Computed values

crystal & symmetry & theory & formation energy from the elements [eV/atom] \\
\hline
PtCu6Al & R-3m & DFT (LDA) & -0.12 \\